Calculated properties

InGaAlP3 [P3m1], +3% biaxial strain in the (0001) plane, other dimensions held | r²SCAN | elastic strain energy 22.88 meV atom⁻¹ | ⟨σ_∥⟩ (tension positive) 5.165 GPa
phenacite-type germanium(IV) nitride, uniaxially strained by +0.5% along [1-100] | PET-MAD-S 1.6+D3(BJ) (machine-learned potential) | elastic strain energy 0.156 meV atom⁻¹ | axial stress under uniaxial loading (tensile positive) 0.948 GPa
Si4GeC3 [P-43m], -3% equibiaxial strain in (110), other strain components zero | SevenNet-0 (machine-learned potential) | elastic strain energy 25.98 meV atom⁻¹ | ⟨σ_∥⟩ (tension positive) -11.41 GPa
TiSe2 (titanium diselenide), sheet, biaxial in-plane strain ε = +2% | PBEsol | elastic strain energy 6.118 meV atom⁻¹ | mean in-plane stress (σ_xx + σ_yy)/2 (negative in compression) 1.389 N/m